DFT results

crystal  symmetry  case  theory  remark  result
dissociation of adsorbed AlHCl₂ into AlHCl* and Cl* on Al-terminated Ni₂Al₃(101̄1)  -  -  r2SCAN+rVV10//rev-vdW-DF2  this method puts whole depositions too far uphill  ΔE_rxn (species adsorbed separately) -0.12 eV
cobalt disilicide  Fm3̄m, cubic  He interstitial defect, in equilibrium with helium at 1 bar, assuming no compound precipitates  r2SCAN  not checked against measurements  log₁₀ solubility of He (He/host atomic ratio) at 100 °C -35.6; log₁₀ solubility of He (He/host atomic ratio) at 400 °C -22.9; log₁₀ solubility of He (He/host atomic ratio) at 800 °C -17.0